DFT results

| compound | system | method | remark | harmonic wavenumber (intensity-weighted mean) [cm-1] |
|---|---|---|---|---|
| α-cristobalite SiO2(101) slab bearing 4.9 single silanols (≡Si-OH) per square nanometer of surface | band of the bend of CH bonded to two C and Ru (mixed with the Si-O stretch of OH bonded to Ru and Si; the 5th highest in wavenumber of 5 such; 6 modes per cell) at the reacting site before the step O-Ru(C5H5)* + H2O + H2O → O-Ru(OH)* + CpH + H2O (earlier: RuCp2 binds at O-H and loses Cp as CpH), in-plane cell area of 1.6 nm² | rev-vdW-DF2 | such values missed their lab check in r2SCAN+rVV10 | 815 |